formula, symmetry, case, functional, remark, highest zone-center phonon frequency [cm-1]
Sr4PbSnS6, C2/m, -, PET-MAD-S 1.6 (machine-learned potential), without LO-TO splitting, 250
RuCuAl4, C2/m, -, PET-OMat-S (machine-learned potential), doubtful: it relaxed to a cell whose proportions differ from the given one's by over 8%; without LO-TO splitting, 409
Fe2PtPdNi4, Pmm2, -, EAM (force field), without LO-TO splitting, 287
KLuTe4, P4/nbm, -, r²SCAN, without LO-TO splitting, 179
SrYFe2O5, P4/mmm, -, PET-OMat-S (machine-learned potential), without LO-TO splitting, 560
TaIr, P4/nmm, -, GGA-PBEsol, without LO-TO splitting, 174
Sc2OsPd, P4/mmm, -, PET-OMat-S (machine-learned potential), without LO-TO splitting, 322
CaLa2Nb2O9, I4/mmm, -, MACE-MPA-0 (machine-learned potential), without LO-TO splitting, 775
HgSbAs, P3m1, -, GGA-PBEsol, without LO-TO splitting, 177
Ru3Mo3Ni2, P4mm, -, GGA-PBEsol, without LO-TO splitting, 242
Pb2SnZnSe4, P4/mmm, -, PET-MAD-S 1.6 (machine-learned potential), without LO-TO splitting, 188
ZrTi4Te10, P-3m1, -, rVV10, without LO-TO splitting, 256
CTe2, Pbcn, under 0.5 GPa, HSE06+D3, without LO-TO splitting, 1144
Sr2FePbO6, I4/m, -, GGA-PBEsol, not the ground state; without LO-TO splitting, 557
SnH3BrClF, Pnma, -, HSE06+D3(BJ), without LO-TO splitting, 2031
Pb3SiC, Ima2, -, PET-OMAD-S (machine-learned potential), without LO-TO splitting, 860
BaZrHf2O7, C2, -, GGA-PBEsol, without LO-TO splitting, 748
AlSe, -, two-dimensional crystal, r²SCAN, without LO-TO splitting, 461
Ba3Bi2P4, C2/c, -, SevenNet-0 (machine-learned potential), doubtful: it relaxed to a cell whose proportions differ from the given one's by over 8%; without LO-TO splitting, 258
In3Au2Sb5, C2/m, -, PET-MAD-S 1.6 (machine-learned potential), without LO-TO splitting, 133
CoTeBr, P3m1, -, vdW-DF2, without LO-TO splitting, 234
RaBi2O6, P-31m, -, GGA-PBEsol, without LO-TO splitting, 552
Pb3AsClBr2, P4/mmm, -, GGA-PBEsol, without LO-TO splitting, 111
Ta2TiNb3C6, P3m1, -, PET-MAD-S 1.6 (machine-learned potential), without LO-TO splitting, 698
CsKMgPb, Ama2, -, PET-OMAD-S (machine-learned potential), without LO-TO splitting, 279
PrPtPdIn, P63mc, -, MACE-MPA-0 (machine-learned potential), without LO-TO splitting, 153
GaFeTa2O8, Cm, -, MACE-MPA-0 (machine-learned potential), without LO-TO splitting, 857
Cs2NaBi, P63/mmc, -, PET-MAD-S 1.6 (machine-learned potential), without LO-TO splitting, 126
PdZnIn4, P4/mmm, -, PET-OMat-S (machine-learned potential), without LO-TO splitting, 153
BaLaNiSbO6, Cm, -, CHGNet 0.3.0 (machine-learned potential), without LO-TO splitting, 646
TiAu2In, P4/mmm, -, GGA-PBEsol, without LO-TO splitting, 224
Sr2ZrNbO6, I4/m, -, SevenNet-0 (machine-learned potential), without LO-TO splitting, 682